Calculations on Ge2 Rh1 (Fm$\bar{3}$m) with r2SCAN yield a volume of 17.0 Å³/atom. Calculations on 4H-Ge (P63/mmc) (-2.4% uniaxial strain along [11-20]) with PBEsol yield a lowest optical phonon at the zone centre (negative if imaginary) of 45.67 cm⁻¹. With PBEsol, we obtain for B2 Mg1 Ru2 (P4/mbm) a volume of 10.5 Å³/atom. With r2SCAN, we obtain for Pb6S2TeSe3 (Cm) a formation energy of -0.64 eV/atom. With r2SCAN, we obtain for Ca1 O3 Si1 (Cmcm) (remark: without LO-TO splitting) a highest zone-center phonon frequency of 801 cm-1. With r2SCAN, we obtain for β-MoB (Cmcm) a longest distance from B to its first shell of neighbours of 1.846 Å. Calculations on Ba2 S2 Te2 Zr1 (I4/mmm) with r²SCAN-L (remark: doubtful: the gap is so narrow that the bands may be inverted) yield a mean electron effective mass of 0.32 m_e. Calculations on Heusler MnFe$_{2}$Si with MVS yield a density of states within about 0.2 eV of the Fermi level of 0.928 states/eV per atom, a mean Fermi velocity of 3.221 10⁵ m/s, a spin polarisation near the Fermi level of -40.49 % and a largest spin moment on one atom of 2.650 μB. Calculations on S5 Se1 Sn7 Te1 (R3m) with PBE0 yield a volume of 27.0 Å³/atom. With vdW-DF3-opt1, we obtain for Cd1 S1 Se2 Te1 Zn3 (Amm2) a calculated band gap of 0.00 eV. With optB88-vdW, we obtain for Ca6SeSTe4 (C2/m) (remark: doubtful) a mean electron effective mass of 0.38 m_e. Calculations on Ba1 Pt1 Zn3 (I4mm) with WC (remark: doubtful: it includes the strain energy of another functional's geometry) yield a formation energy of -0.39 eV/atom. With PET-OMAD-S (machine-learned potential), we obtain for Sc2InAlN4 (P2/m) a shear modulus (Hill average) of 120.5 GPa, a Young's modulus (Hill average) of 302.6 GPa, a Poisson's ratio (Hill average) of 0.256, a longitudinal speed of sound in a polycrystal of 8.166 km/s, a transverse speed of sound in a polycrystal of 4.676 km/s and an elastic Debye temperature of 698.8 K. With optB88-vdW, we obtain for Ba3SrAu2O4I2 (Cm) a volume of 28.1 Å³/atom. Calculations on In3BP2As2 (Amm2) with PET-MAD-S 1.6 (machine-learned potential) yield a volume of 23.0 Å³/atom. Calculations on Ag3 Cd1 Pt6 (Pm) (+0.75% biaxial strain in the (010) plane) with mBEEF yield a density of states within about 0.2 eV of the Fermi level of 0.604 states/eV per atom.